Computed values

## orthorhombic ZnMgO2 (Pmc21, #26), substitutional Mn on the Mg site, ordered alloy
DD-RSH-CAM results
remark: a charge may not be stable; this method missed its lab check
most positive thermodynamically stable charge state: 3 e

## orthorhombic Ta3N5 (Cmcm, #63), substitutional Se on the N site, Wyckoff position 8f, coordinated by 3 Ta at 2.01 Å on average
DD-RSH-CAM results
remark: a further charge may be stable; this method missed its lab check
most positive thermodynamically stable charge state: 5 e
lowest stable charge state: 0.00 e

## tetragonal BaTiO3 (P4mm), Ru on Ba's site
r²SCAN with HSE06 band edges results
remark: the perfect host is probably unstable at 0 K; a further charge may be stable
most positive thermodynamically stable charge state: 4 e

## triclinic Ge4SeS3 (P-1, #2), substitutional Li on the Ge site, ordered alloy, Wyckoff position 2i, coordinated by 3 S at an average distance of 2.44 Å
DD-RSH-CAM results
remark: this method missed its lab check
most positive thermodynamically stable charge state: 0.00 e
lowest stable charge state: -1 e

## cubic Al4Sb3As (P-43m, #215), substitutional Sn on the As site, ordered alloy
DD-RSH-CAM results
remark: this method missed its lab check
most positive thermodynamically stable charge state: 0.00 e
lowest stable charge state: -1 e

## monoclinic Al7InN8 (Cm, #8), substitutional Li on the Al site, chemically ordered alloy, 2a site, 4 N neighbors, mean bond length 1.91 Å
HSE06 hybrid DFT results
remark: a lower state may be missing; a charge may not be stable; a further charge may be stable
most positive thermodynamically stable charge state: 4 e

## ferroelectric orthorhombic ZrO2, substitutional Li on the Zr site
DD-RSH-CAM results
remark: a charge may not be stable; a further charge may be stable
most positive thermodynamically stable charge state: 2 e

## tetragonal AlGaSb2 (P-4m2, #115), substitutional C on the Ga site, ordered alloy
r²SCAN+rVV10 with HSE06 band edges results
remark: a further charge may be stable; this method missed its lab check
most positive thermodynamically stable charge state: 1 e
lowest stable charge state: -1 e

## cubic Al8SbAs7 (F-43m, #216), substitutional B on the Sb site, ordered alloy
r²SCAN with HSE06 band edges results
remark: a further charge may be stable
most positive thermodynamically stable charge state: 0.00 e
lowest stable charge state: -2 e

## cubic Sc2O3 (Ia-3, #206), substitutional Ba on the Sc site, Wyckoff 8a site, 6-fold coordinated by O, mean neighbour distance 2.12 Å
r²SCAN with HSE06 band edges results
remark: a further charge may be stable; this method missed its lab check
most positive thermodynamically stable charge state: 1 e
lowest stable charge state: -1 e

## InAl3P4 (P-43m), Cr on In's site, an ordered alloy
r²SCAN with HSE06 band edges results
remark: this method missed its lab check
most positive thermodynamically stable charge state: 1 e

## Mg3CdTe4 (P-43m), Be on Cd's site, an ordered alloy
DD-RSH-CAM results
remark: a charge may not be stable; a further charge may be stable
most positive thermodynamically stable charge state: 2 e
lowest stable charge state: 0.00 e

## CaF2 (Fm-3m), K on Ca's site
DD-RSH-CAM results
remark: a further charge may be stable; this method missed its lab check
most positive thermodynamically stable charge state: 1 e
lowest stable charge state: -1 e

## stibnite Sb2S3, B interstitial
r²SCAN+rVV10 with HSE06 band edges results
remark: a lower state may be missing
most positive thermodynamically stable charge state: 3 e
lowest stable charge state: -1 e

## 2H-MoSe2, substitutional Cd on the Mo site
DD-RSH-CAM results
remark: a charge may not be stable
most positive thermodynamically stable charge state: 1 e
lowest stable charge state: -2 e

## ordered inverse spinel SnZn2O4 (P4122, #91), N interstitial
HSE06 hybrid DFT results
remark: a lower state may be missing; a further charge may be stable; this method missed its lab check
most positive thermodynamically stable charge state: 3 e
lowest stable charge state: 0.00 e

## monoclinic BiSbTe3 (P2/m, #10), F interstitial, ordered alloy
r²SCAN+rVV10 with HSE06 band edges results
remark: a lower state may be missing; a charge may not be stable; a further charge may be stable; this method missed its lab check
most positive thermodynamically stable charge state: 1 e
lowest stable charge state: -1 e

## cubic Zn3MgSe4 (P-43m, #215), substitutional H on the Se site, ordered alloy
HSE06 hybrid DFT results
remark: this method missed its lab check
most positive thermodynamically stable charge state: 1 e
lowest stable charge state: -1 e

## triclinic Ge4Se3S (P-1, #2), Mn interstitial, ordered alloy
HSE06 hybrid DFT results
remark: a lower state may be missing; a further charge may be stable; this method missed its lab check
most positive thermodynamically stable charge state: 2 e
lowest stable charge state: 0.00 e

## orthorhombic ZrPbO3 (Pbam, #55), substitutional Gd on the Pb site, Wyckoff position 4h, coordinated by 8 O at 2.73 Å on average
HSE06 hybrid DFT results
remark: the carriers may be the host's own; this method missed its lab check
most positive thermodynamically stable charge state: 1 e

## InAlP2 (P-4m2), Co on In's site
HSE06 hybrid DFT results
remark: this method missed its lab check
most positive thermodynamically stable charge state: 0.00 e
lowest stable charge state: -1 e

## zinc blende CdTe (F-43m, #216), substitutional Mo on the Cd site
DD-RSH-CAM results
most positive thermodynamically stable charge state: 2 e
lowest stable charge state: -1 e

## cubic Zn7MgSe8 (F-43m, #216), W interstitial, ordered alloy
r²SCAN with HSE06 band edges results
remark: a lower state may be missing
most positive thermodynamically stable charge state: 3 e
lowest stable charge state: 0.00 e

## rhombohedral LaAlO3 (R-3c), Gd on Al's site
HSE06 hybrid DFT results
most positive thermodynamically stable charge state: 1 e
lowest stable charge state: 0.00 e

## cubic CdS (F-43m, #216), substitutional Ir on the Cd site
r²SCAN with HSE06 band edges results
remark: a charge may not be stable
most positive thermodynamically stable charge state: 3 e

## InSb-I, Mn interstitial
r²SCAN+rVV10 with HSE06 band edges results
remark: a lower state may be missing; a further charge may be stable; this method missed its lab check
most positive thermodynamically stable charge state: 2 e
lowest stable charge state: 1 e

## tetragonal TiPbO3, substitutional Rh on the Pb site
r²SCAN with HSE06 band edges results
remark: a charge may not be stable
most positive thermodynamically stable charge state: 2 e

## cubic AlSb (F-43m, #216), substitutional Rh on the Al site
HSE06 hybrid DFT results
most positive thermodynamically stable charge state: 1 e
lowest stable charge state: -2 e

## GaAl3P4 (P-43m), interstitial Na, an ordered alloy
HSE06 hybrid DFT results
remark: a lower state may be missing; this method missed its lab check
most positive thermodynamically stable charge state: 1 e
lowest stable charge state: 0.00 e

## GaAl7N8 (Cm), interstitial Pd, an ordered alloy
r²SCAN with HSE06 band edges results
remark: a lower state may be missing; a charge may not be stable
most positive thermodynamically stable charge state: 4 e

## tetragonal Al2SbAs (P-4m2, #115), substitutional Na on the Al site, ordered alloy
DD-RSH-CAM results
remark: a further charge may be stable
most positive thermodynamically stable charge state: 0.00 e
lowest stable charge state: -2 e

## rhombohedral TiZrPb2O6 (R3m, #160), substitutional Ag on the Pb site, Wyckoff 3a site, 9-fold coordinated by O, mean neighbour distance 2.77 Å
r²SCAN with HSE06 band edges results
remark: a further charge may be stable; this method missed its lab check
most positive thermodynamically stable charge state: 1 e
lowest stable charge state: -1 e